{"compound": "c-BN", "system": "Ni on the B site (NiB), charge -1, spin 1, about Cs symmetry, nucleus: B with 4 N at 1.50 to 1.59 Å, 2.54 Å from the atom with the most spin, mean of 2 alike", "method": "r²SCAN on HSE06 geometries", "¹¹B quadrupolar coupling constant C_Q [MHz]": -0.61, "spin-up minus spin-down electron count in the atom's Voronoi cell [electrons]": 0.007}